Calculated properties

With HSE06, we obtain for the nitrogen–phosphorus complex (NO–PGe) in α-quartz germania (P3121) (lowest formation energy configuration for each q) (remark: the pair may not be bound; the supercell may bias an open shell's anisotropy; not checked against measurements) a defect level E(+1/0) − E_v, hydrostatic strain with ΔV/V₀ = -1.5% of 2.013 eV, a defect level E(+1/0) − E_v, hydrostatic strain with ΔV/V₀ = +1.5% of 2.007 eV, a Fermi level above E_V at which the stable charge state changes between +1 and 0, with -2% biaxial strain in the (001) plane of 2.016 eV, a Fermi level above E_V at which the stable charge state changes between +1 and 0, with +2% biaxial strain in the (001) plane of 1.984 eV, an ε(+1/0) − E_VBM for the lowest-energy orientation under [100] uniaxial stress at -1% strain of 2.015 eV and an ε(+1/0) − E_VBM for the lowest-energy orientation under [100] uniaxial stress at +1% strain of 2.004 eV. With r²SCAN+rVV10, we obtain for a free-standing (001) film of 6 cation layers cut from brookite (Pbca) TiO2 (indexed on a 9.2 × 5.4 × 5.1 Å cell, with 1 × (3 O replaced by 2 N) on each face per 50 Å² cell) (remark: not checked against measurements) an effective coordination number (ECoN) of cation layer 1, counted from the surface (average of the two surfaces) of 4.3, an effective coordination number (ECoN) of cation layer 2, counted from the surface (average of the two surfaces) of 5.7 and an effective coordination number (ECoN) of cation layer 3, counted from the surface (average of the two surfaces) of 5.7. With r²SCAN, we obtain for an O atom (bonded to 4 In; 3.77 Å from the defect) at interstitial H (charge +1; as a hydroxyl; nearest metals Ga at 2.4 Å, In at 2.8 Å, Ga at 2.8 Å, In at 3.0 Å and Ga at 3.1 Å) in amorphous indium-gallium oxide (1:2 In:Ga) (remark: not checked against measurements; a learned potential made the glass; without the cell's charged background, about 0.2 eV higher per unit of positive charge; with the core hole its sign may differ) an O 1s binding energy shift in the initial-state approximation, relative to the O mean in the pristine film of 0.37 eV and an initial-state oxygen 1s core-electron binding energy minus that of the same atom without the defect of 0.01 eV. Calculations on the aluminum recoil atom in aluminium fluoride (176-atom α-AlF3 supercell at 0 K, 6-fold F-coordinated recoil atom, direction ≈ [11-20] + 3°, 38° to the nearest bond, b = 0.2 Å for the Al atom 4.8 Å ahead, one trajectory, T_recoil = 61.6 eV) with r²SCAN molecular dynamics yield a primary knock-on atom (PKA) kinetic energy E_k at a simulation time of 3.22 fs of 55.37 eV, a primary knock-on atom (PKA) kinetic energy E_k at a simulation time of 4.87 fs of 48.79 eV, a primary knock-on atom (PKA) kinetic energy E_k at a simulation time of 7.2 fs of 44.41 eV, a primary knock-on atom (PKA) kinetic energy E_k at a simulation time of 10.96 fs of 41.00 eV, a primary knock-on atom (PKA) kinetic energy E_k at a simulation time of 16.43 fs of 10.15 eV and a primary knock-on atom (PKA) kinetic energy E_k at a simulation time of 24.02 fs of 5.00 eV. Calculations on the gas-phase dissociative electron attachment e⁻ + W(vtms)(CO)4 → W(CO)4⁻ + SiMe3(vinyl) (vtms: vinyltrimethylsilane) with r²SCAN-D4//ωB97X-D3(BJ) (remark: not checked against measurements) yield a thermodynamic threshold (T = 0 K) of -0.11 eV. With HSE06 at r²SCAN's lattice, we obtain for the calcium–silicon complex (CaY–SiY) in bixbyite yttria (charge +1, C1 symmetry, local vibrational mode: the highest of 4, mainly a stretch of O-Si) (remark: its lab check passed, but had no case like this) a harmonic wavenumber ν̃ of 817 1/cm. Calculations on a Ga atom (bonded to 4 O; 3.19 Å from the defect) at an O vacancy holding two H (charge +2; as one H on metal and a hydroxyl; the missing O was bonded to 3 Ga; nearest metals Ga at 1.8 Å, Ga at 2.0 Å, Ga at 2.2 Å, Ga at 3.1 Å and Zn at 3.6 Å) in amorphous gallium-zinc oxide (5:1 Ga:Zn) with LAK on r²SCAN geometries (remark: such values missed their lab check; a learned potential made the glass; the sign means little, as η is near 1) yield a ⁷¹Ga quadrupolar coupling constant C_Q of 17.9 MHz. Calculations on an In atom (bonded to 5 O; 3.69 Å from the defect) at two interstitial H from a split H2 (charge 0; as one H on metal and a hydroxyl; the metals nearest to either H are Zn at 1.7 Å, Zn at 1.7 Å, Zn at 2.3 Å, Ga at 2.4 Å and Ga at 2.6 Å) in underdense amorphous InGaZnO4 of density 5.53 g/cm³ with r²SCAN (remark: not checked against measurements; a learned potential made the glass; with the core hole its sign may differ) yield an In 1s binding energy shift in the initial-state approximation, relative to the In mean in the pristine film of -0.14 eV and an initial-state indium 1s core-electron binding energy minus that of the same atom without the defect of 0.01 eV. With HSE06-D3(BJ)//r²SCAN+rVV10 with a ωB97M-V cluster correction, we obtain for the etch step (*Si)GeH3 + H(g) → *Si• + GeH4(g) (H• breaking the last Ge-Si back bond, from the Ge side; once the site has reacted with 2 H2) on (100)-oriented Si0.5Ge0.5 with a 2×1 surface whose dimer atoms each carry one H (r(Ge–H) 1.53, 1.53 and 1.54 Å, r(Ge–Si) 2.40 Å in the initial state, scission of the 2.40 Å bond, 1.22 nm² cell) (remark: not checked against measurements; one random arrangement of the alloy) a binding energy of the reactant to the surface (negative if bound) of 0.04 eV. Calculations on the gallium–antimony complex (GaSn–SbSn) in rutile tin dioxide (P42/mnm) (lowest formation energy configuration for each q) with DD-r²SCAN (remark: not checked against measurements) yield a V_rel (q = 0) of -7.3 Å^3, a slope of the defect formation energy versus biaxial strain in the (001) plane (tensile positive) for charge state 0 of 97 meV/% and a ∂E_form/∂ε for [100] uniaxial loading with free lateral relaxation, tensile strain positive, charge 0 of 19 meV/%. Calculations on the Si-O bond-breaking step in wet etching of Sn silicate by aqueous H3PO4 (cluster model SiF3-OSn(OH)3) (3 added explicit waters, c(etchant) = 1 mol/L, along the associative path) with ωB97M-V/SMD//B3LYP-D4 (remark: this method missed its lab check; the change with temperature is unreliable; the metal has fewer neighbors than in many solids, so may react far more easily than its film; the metal may hold too few waters; forms with a further bridge, which can be much lower, were left out) yield a maximum Gibbs energy rise from the reactants or any minimum to a later transition state at 80 °C of 36.6 kJ mol⁻¹, a log10 of the reaction rate per bond in 1/s from the Eyring equation at 80 °C with 1 M etchant of 7.5, a maximum Gibbs energy rise from the reactants or any minimum to a later transition state at 160 °C of 38.6 kJ mol⁻¹ and a log10 of the reaction rate per bond in 1/s from the Eyring equation at 160 °C with 1 M etchant of 8.3. Calculations on the removal of one surface atom as Ti(g) on rearranged form of bare C54-TiSi2(001), after adsorbing 7.7 F per nm² (1.57 nm² cell) with r²SCAN+rVV10 (remark: not checked against measurements; a rebuilt layer, which a real surface needn't reach; an upper bound) yield a ΔE_rem (minimum over sites found, any ligands supplied by the surface) of 6.99 eV. With r²SCAN, we obtain for bulk diffusion of W in fcc Ir (remark: this method missed its lab check) a diffusion activation energy Q, including any defect formation of 4.87 eV. With ωB97X-D3(BJ), we obtain for the transition state of the gas-phase protolysis TaH3Cp2 + N2H4 → TaH2(NH2NH)Cp2 + H2 (reaction path with spin multiplicity 1) an absolute value of the imaginary frequency of 284 1/cm and a Hirshfeld partial charge summed over the first reactant's atoms of -0.14 e. Calculations on the cleavage of the Si-O bond of SiF3-OPO(OH)2, a phosphosilicate-glass cluster model, by H2O with the help of H3PO4, in aqueous solution (3 added explicit waters, c(etchant) = 1 mol/L, along the associative path) with ωB97M-V/SMD//B3LYP-D4 (remark: this method missed its lab check; the change with temperature is unreliable) yield a ΔG‡ at 80 °C (maximum rise in G from the reactants or any prior on- or off-path minimum) of 44.9 kJ mol⁻¹, a log10 of the reaction rate per bond in 1/s from the Eyring equation at 80 °C with 1 M etchant of 6.2, a ΔG‡ at 160 °C (maximum rise in G from the reactants or any prior on- or off-path minimum) of 47.0 kJ mol⁻¹ and a log10 of the reaction rate per bond in 1/s from the Eyring equation at 160 °C with 1 M etchant of 7.3. With PBEsol, we obtain for the band of the bend of OH bonded to Si (mixed with the Si-O stretch of OH bonded to Si; motion of the slab's own bonds; the higher in wavenumber of 2 such; 4 modes per cell) at the reacting site before the step O-SiMe3* + AlCl3 → O-AlCl2* + SiMe3Cl (earlier: SiMe3(NMe2) binds at O-H and loses NMe2 as HNMe2) on α-cristobalite SiO2(101) with a single-silanol density of 4.9 nm⁻² (lateral cell size 1.6 nm²) (remark: not checked against measurements) an absolute IR intensity A per cell (E-field perpendicular to the surface) of 48 km/mol. With r²SCAN, we obtain for a gold substitutional on gallium (AuGa) in gallium phosphide (lowest formation energy configuration for each q) (remark: not checked against measurements) a double acceptor level (-/2-) above E_v of 0.83 eV, a pressure coefficient of ε(-1/-2) − E_V of 5 meV/GPa and a pressure coefficient of E_C − ε(-1/-2) of -24 meV/GPa. With rev-vdW-DF2, we obtain for the CH3CHCHN(CH3)CH3* → N(CH3)2* + CH3CHCH* step on the Ni/Si-terminated NiSi(010) slab (bulk axes ordered b < a < c) a C-N bond length in the transition state (breaking bond) of 2.26 Å, an absolute value of the transition-state imaginary frequency, frozen slab of 256 1/cm, a net adsorbate charge at the transition state from Bader analysis of -1.52 e and a zero-point energy contribution to the forward activation barrier of -0.16 eV. Calculations on the homogeneous gas reaction in which RuHCl(CO)3 and BH3 swap ligands to yield RuH2(CO)3 and BH2Cl with collision-limit rate theory on PW6B95-D3(BJ)//ωB97X-D3(BJ) (remark: not checked against measurements; no saddle was found, and the real rate may be far lower; the pair may be trapped as a complex) yield an upper bound on log10 k_HPL at 100 °C (k in cm³/molecule/s) of -9.2, an upper bound on log10 k_HPL at 200 °C (k in cm³/molecule/s) of -9.2, an upper bound on log10 k_HPL at 300 °C (k in cm³/molecule/s) of -9.1 and an upper bound on log10 k_HPL at 400 °C (k in cm³/molecule/s) of -9.1. Calculations on an In atom (with a share of the trapped electrons; neighbours O at 2.10, 2.18, 2.21 and 2.39 Å; nearest metal In at 2.92 Å; 1.88 Å from the defect) at an O vacancy (charge 0; the missing O was bonded to 4 In; nearest metals In at 1.9 Å, In at 2.2 Å, In at 2.3 Å, In at 2.7 Å and In at 3.9 Å) in amorphous InGaZnO_x (In/Ga/Zn molar ratio 4/1/1) with r²SCAN ΔSCF (remark: not checked against measurements; a learned potential made the glass) yield an In 3d core-level shift (CLS) from the mean In binding energy in the pristine film of -0.25 eV. Calculations on the band of the Hf-O stretch of O bonded to Hf and three La (mixed with the La-O stretch of O bonded to Hf and three La; one mode per cell) at the reacting site before the step O-HfCl3* + H2O → O-HfCl2(OH)* + HCl (earlier: HfCl4 binds at O-H and loses Cl as HCl) on hydroxylated h-La2O3(0001) (10.0 OH nm⁻²) (lateral cell size 1.2 nm²) with r²SCAN+rVV10 (remark: not checked against measurements; one of several forms of this termination) yield an absolute IR intensity A per cell (E-field perpendicular to the surface) of 77 km/mol. Calculations on the gas-phase dissociation AsMe2(tBu) → AsMe2 + tBu with r²SCAN-D4//ωB97X-D3(BJ) (remark: not checked against measurements) yield a D_0 of 2.13 eV. Calculations on the fluorine–titanium complex (FO–TiHf) in ferroelectric orthorhombic hafnia (charge 0, spin 1/2, on the O site with 3 Hf at a mean 2.10 Å, about C1 symmetry, nucleus: O with 1 Ti at 2.09 Å and 3 Hf at 2.11 to 2.22 Å, 2.09 Å from the atom with the most spin) with PBEsol on HSE06 geometries (remark: the electron may be partly the host's own) yield a ¹⁷O A_iso of 2.58 MHz, an electron–nuclear dipolar coupling constant T for ¹⁷O (A∥ = A_iso + 2T) of -3.35 MHz, a ¹⁷O nuclear quadrupole coupling e²Qq/h of -0.62 MHz and a Voronoi atomic spin population ρ of 0.026 electrons. With r²SCAN, we obtain for a beryllium substitutional on aluminum (BeAl) in GaAl3P4 (P-43m) (chemically ordered alloy) a distance between Be and its nearest neighbor P in the -1 charge state of 2.22 Å and a distance of the Be atom from the lattice site, charge -1 of 0.00 Å. Calculations on the hafnium–nitrogen complex (HfZr–NO) in baddeleyite (zirconium dioxide) (charge 0, spin 1/2, on the O site with 3 Zr at a mean 2.09 Å, about C1 symmetry, nucleus: O with 3 Zr at 2.04 to 2.17 Å, 2.79 Å from the atom with the most spin) with HSE06 (remark: this charge is never the stable one) yield a principal component of A(¹⁷O) with the smallest absolute value of -5.66 MHz, an oxygen-17 hyperfine interaction tensor eigenvalue with the middle absolute value of -5.95 MHz, a ¹⁷O principal hyperfine coupling constant (largest in magnitude) of -22.7 MHz and a core spin-polarisation contribution to A_iso(¹⁷O) of 4.56 MHz. Calculations on the aqueous Si(OH)3-OSi(OH)3 + H3PO4 reaction (Si–O cleavage, SiO2 cluster model) (2 added explicit waters, c(etchant) = 1 mol/L, along the associative path) with PBE0-D3(BJ)/SMD//B3LYP-D4 (remark: this method missed its lab check) yield a product-complex free energy at 25 °C, referenced to the free reactants of 6.8 kJ mol⁻¹. With HSE06 on r²SCAN geometries, we obtain for an O atom (bonded to 4 In; 3.40 Å from the defect) at an O vacancy (charge +2; the missing O was bonded to 4 In; nearest metals In at 2.1 Å, In at 2.2 Å, In at 2.4 Å, In at 2.6 Å and In at 3.5 Å) in amorphous indium-gallium oxide (3:1 In:Ga) (remark: such values missed their lab check; a learned potential made the glass; the structure isn't a minimum in HSE06) a ¹⁷O quadrupolar coupling constant C_Q of -3.64 MHz. With HISS, we obtain for interstitial Si near the interface of SiO2 on Si(001) (model 3) (0.2 Å into the amorphous SiO2 from interface 1, bonded to 2 O + 2 Si at charge +2, bonded to 1 O + 2 Si at charge 0) (remark: one site in one model; the defect moves or rebonds away from this site; its depth differs with its charge; the same calculation in HSE06 missed its lab check) a U_eff (q = +1) of 0.92 eV. Calculations on perovskite CaTiO3 with 4 Na for Ca and 4 Nb for Ti in 8 formula units (one quasi-random cell, stress-free, space group P1, pseudocubic axes a ≤ b ≤ c) with PBEsol (remark: not checked against measurements; the perovskite cell's tilts and polarity may come from its cation order; the cell is polar, so this may be a frozen ferroelectric's response; includes local shifts around the defects) yield an ionic contribution to the polarization based on formal charges of 13.1 μC cm⁻². Calculations on the transition state of the gas-phase silylation Co(acac)2 + Si2H6 → Co(SiH3)(acac) + SiH3OC(CH3)(CHC(CH3)(O)) (quartet path; acac: acetylacetonate) with ωB97X-D3(BJ) yield a d(Co–O) of the breaking bond of 2.05 Å, a Co-O Mayer bond order (breaking bond) of 0.57, a Si···Si distance (breaking bond) of 2.68 Å, a Mayer bond order of the breaking Si-Si bond of 0.53, a length of the forming Co–Si bond of 2.45 Å and a Mayer bond order of the forming Co-Si bond of 0.59. Calculations on the homogeneous gas reaction in which SnCl4 and GeH4 swap ligands to yield SnHCl3 and GeH3Cl with transition-state theory with Eckart tunneling on PBE0-D3(BJ)//ωB97X-D3(BJ) (remark: not checked against measurements) yield a log10 k at 100 °C (high-pressure limit, k in cm³ molecule⁻¹ s⁻¹) of -31.3, a log10 k at 200 °C (high-pressure limit, k in cm³ molecule⁻¹ s⁻¹) of -27.3, a log10 k at 300 °C (high-pressure limit, k in cm³ molecule⁻¹ s⁻¹) of -24.7 and a log10 k at 400 °C (high-pressure limit, k in cm³ molecule⁻¹ s⁻¹) of -22.8. With r²SCAN, we obtain for O-deficient site (V_O) with added N close to the a-SiO2/a-InGaZnO4 interface (2.2 angstroms inside the InGaZnO4 (amorphous) from interface 2) (remark: one site in one model; a metastable level in HSE06; the glass itself may hold the carrier; the defect moves or rebonds away from this site; includes a wider rearrangement of the stack; an unsure charge correction; the same calculation in HSE06 missed its lab check) a (+3/+2) charge transition level above the VBM of amorphous InGaZnO4 of 1.50 eV.